Simulation summary

At the DFT (LDA) level, a (1 0 1) slab of NiGe4 (space group P4/nbm, tetragonal) (7.6-Å-thick slab) shows a WF of 4.61 eV.
According to BLYP, a (11-20) slab of BaMnPtO6 (space group P312, trigonal) (10.2-Å-thick slab) has a WF of 5.27 eV.
At the hybrid DFT (HSE06) level, a (001) surface slab of SrPd4Bi2 (approximately 11 Å thick, indexed in the ordered unit cell, with Sn on the outermost Bi sites) shows a WF of 3.93 eV.
At the DFT (PBEsol) level, a (10-10) slab of Fe2Co2PtNi (space group P-3m1, trigonal) (7.0-Å-thick slab) (remark: doubtful: the cells may differ in a second way, such as a distortion that only some of them made, so their differences needn't come from the stated change) shows a WF of 4.75 eV.